crystal & system & method & remark & result \\
\hline
clean (0001) facet of Ru & benzotriazole adsorbed, surface cell area 1.01 nm² & r²SCAN+rVV10 & - & nearest-neighbor distance from the molecule's N to surface Ru 2.11 angstrom; nearest-neighbor distance from the molecule's C to surface Ru 2.19 angstrom; maximum N-N bond elongation in the molecule upon adsorption 10 %; net Bader charge of the adsorbed molecule -0.93 e \\
clean (110) surface of RuO2 & aniline adsorbed, surface cell area 1.18 nm² & r²SCAN+rVV10 & r2SCAN+rVV10's magnetism here may be an artefact & nearest-neighbor distance from the molecule's N to surface Ru 2.20 angstrom; nearest-neighbor distance from the molecule's H to surface O 2.05 angstrom; net Bader charge of the adsorbed molecule 0.30 e \\